Calculated properties

| crystal | functional | remark | result |
|---|---|---|---|
| single tungsten adatom on Cu(100) whose surface layer is a quarter Sn | transition-state theory on r2SCAN+rVV10 | not checked against measurements; the adatom is metastable, as it's lower once it enters or rearranges the surface; the added element's arrangement is assumed; the prefactor is assumed, and may be tenfold off; only a scale, as the barrier is under 3 kT | rate per path of exchange with a surface atom (25 °C) 1.2e+12 s⁻¹; rate per path of exchange with a surface atom (100 °C) 1.3e+12 s⁻¹; rate per path of exchange with a surface atom (250 °C) 1.3e+12 s⁻¹; rate per path of exchange with a surface atom (400 °C) 1.4e+12 s⁻¹ |
| a single Ir adatom on Ir(100) | transition-state theory on PBEsol with r2SCAN+rVV10's prefactor | the same calculation in r2SCAN+rVV10 missed its lab check on barriers; the prefactor is assumed, and may be tenfold off | rate per path of exchange with a surface atom (25 °C) 2.1 s⁻¹; rate per path of exchange with a surface atom (100 °C) 550 s⁻¹; rate per path of exchange with a surface atom (250 °C) 300000 s⁻¹; rate per path of exchange with a surface atom (400 °C) 1e+07 s⁻¹ |
| single molybdenum adatom on Ta(110) whose surface layer is a quarter Ga | transition-state theory on RPBE with r2SCAN+rVV10's prefactor | not checked against measurements; the added element's arrangement is assumed; the prefactor is assumed, and may be tenfold off | rate per path of exchange with a surface atom (25 °C) 8.1e-05 s⁻¹; rate per path of exchange with a surface atom (100 °C) 0.19 s⁻¹; rate per path of exchange with a surface atom (250 °C) 1400 s⁻¹; rate per path of exchange with a surface atom (400 °C) 190000 s⁻¹ |
| a single Cu adatom on one layer of pseudomorphic Cu on Mo(110) | transition-state theory on r2SCAN+rVV10 | not checked against measurements; it's partly embedded in the top layer; the added element's arrangement is assumed; the prefactor is assumed, and may be tenfold off | rate per path of exchange with a surface atom (25 °C) 5.1e+10 s⁻¹; rate per path of exchange with a surface atom (100 °C) 1.3e+11 s⁻¹ |
| single W adatom on the Au(111) surface | transition-state theory on RPBE with r2SCAN+rVV10's prefactor | the same calculation in r2SCAN+rVV10 missed its lab check on barriers; the adatom is metastable, as it's lower once it enters or rearranges the surface; the prefactor is assumed, and may be tenfold off; only a scale, as the barrier is under 3 kT | rate per path of exchange with a surface atom (25 °C) 9.1e+10 s⁻¹; rate per path of exchange with a surface atom (100 °C) 1.7e+11 s⁻¹; rate per path of exchange with a surface atom (250 °C) 3.3e+11 s⁻¹; rate per path of exchange with a surface atom (400 °C) 4.8e+11 s⁻¹ |
| single ruthenium adatom on Co(0001) whose surface layer is a quarter Mg | transition-state theory on r2SCAN+rVV10 with RPBE's prefactor | not checked against measurements; the added element's arrangement is assumed; the prefactor is assumed, and may be tenfold off | rate per path of exchange with a surface atom (25 °C) 1.1e-12 s⁻¹; rate per path of exchange with a surface atom (100 °C) 9.5e-08 s⁻¹; rate per path of exchange with a surface atom (250 °C) 0.039 s⁻¹; rate per path of exchange with a surface atom (400 °C) 50 s⁻¹ |
| Pt self-adatom on Pt(100) | transition-state theory on RPBE with r2SCAN+rVV10's prefactor | the same calculation in r2SCAN+rVV10 missed its lab check on barriers; the prefactor is assumed, and may be tenfold off | rate per path of exchange with a surface atom (25 °C) 1.3e+06 s⁻¹; rate per path of exchange with a surface atom (100 °C) 2.4e+07 s⁻¹; rate per path of exchange with a surface atom (250 °C) 6.2e+08 s⁻¹; rate per path of exchange with a surface atom (400 °C) 3.8e+09 s⁻¹ |
| single Ta adatom on the Al(111) surface | transition-state theory on PBEsol | the same calculation in r2SCAN+rVV10 missed its lab check on barriers; the search for paths was incomplete; a saddle lies slightly off the traced path; the prefactor is assumed, and may be tenfold off | rate per path of exchange with a surface atom (25 °C) 8.7e+08 s⁻¹; rate per path of exchange with a surface atom (100 °C) 6.5e+09 s⁻¹; rate per path of exchange with a surface atom (250 °C) 6.9e+10 s⁻¹; rate per path of exchange with a surface atom (400 °C) 2.8e+11 s⁻¹ |